At the DFT-PBEsol level, As4 Ni4 Sr3 (C2/m, #12) (remark: relaxed again into space group Immm) shows a 300 K nanowire resistivity for a square cross section 8 nm on a side of 62.1 μΩ·cm. According to DFT-PBEsol, Mo7 V1 (P4/mmm, #123) has a 300 K nanowire resistivity for a square cross section 8 nm on a side of 14.5 μΩ·cm. At the DFT-PBEsol level, TiMoTc2 (Fm-3m) shows a 300 K nanowire resistivity for a square cross section 8 nm on a side of 32.0 μΩ·cm. According to DFT-PBEsol, Mg1 Ni3 Si2 (P63/mmc, #194) has a 300 K nanowire resistivity for a square cross section 8 nm on a side of 16.0 μΩ·cm.